DFT results

Calculations on AlN (wurtzite), La content 33.3% of cation sites ((0001) film at 0% biaxial strain, one quasi-random Al32La16N48 cell, single domain) with r²SCAN (remark: the same calculation in r2SCAN+rVV10 missed its lab check) yield a piezoelectric constant d33,f of a clamped film (along its normal) of 4.61 pm/V. Calculations on Pca2_1 ZrO₂:(Ga,Sc) with 6.25% Ga and 6.25% Sc on the cation sublattice and 3.12% charge-compensating V_O on the O sublattice (stress-free, one quasi-random Zr28Ga2Sc2O62 cell, single domain, axis 1 the long one and 3 along the polarization as counted from fluorite) with GGA-PBEsol (remark: not checked against measurements; the polar phase is strongly distorted; functionals disagree widely) yield a piezoelectric constant d33,f of a clamped film (along c) of -6.93 pm/V. With GGA-PBEsol, we obtain for wurtzite ZnO ((0001) film at +1% biaxial strain, single domain) (remark: not checked against measurements; may be wrong, to judge by measurements) a piezoelectric constant d33,f of a clamped film (along its normal) of 6.96 pm/V. With DFT-LDA, we obtain for polar orthorhombic HfO₂ (S.G. 29, Pca21), 1.56% O site vacancies, uncompensated ((001) film at -2% biaxial strain, Hf32O63 cell, single domain, axis 1 the long one and 3 along the polarization as counted from fluorite) (remark: not checked against measurements) a piezoelectric constant d33,f of a clamped film (along its normal) of -2.54 pm/V. Calculations on orthorhombic Pca2₁ ZrO₂ ((111) film at -3% biaxial strain, single domain, axis 1 the long one and 3 along the polarization as counted from fluorite) with r2SCAN+rVV10 (remark: not checked against measurements) yield a piezoelectric constant d33,f of a clamped film (along its normal) of -4.55 pm/V. Calculations on polar orthorhombic (Pca21) ZrO2 with Sn on 18.8% of the cation sites (stress-free, one quasi-random Zr26Sn6O64 cell, single domain, axis 1 the long one and 3 along the polarization as counted from fluorite) with HSE (remark: not checked against measurements) yield a piezoelectric constant d33,f of a clamped film (along c) of -7.38 pm/V. With r2SCAN+rVV10, we obtain for polar orthorhombic (Pca21) HfO2 with Ca on 3.12% of the cation sites and compensating vacancies on 1.56% of the O sites ((111) film at +3% biaxial strain, one quasi-random Hf31CaO63 cell, single domain, axis 1 the long one and 3 along the polarization as counted from fluorite) (remark: not checked against measurements; functionals disagree widely) a piezoelectric constant d33,f of a clamped film (along its normal) of 3.29 pm/V. With DFT-LDA, we obtain for ZrO₂ (polar orthorhombic, No. 29) doped with Y and Nb on 6.25% and 6.25% of the cation sites respectively ((001) film at 0% biaxial strain, one quasi-random Zr28Y2Nb2O64 cell, single domain, axis 1 the long one and 3 along the polarization as counted from fluorite) (remark: not checked against measurements) a piezoelectric constant d33,f of a clamped film (along its normal) of -5.05 pm/V.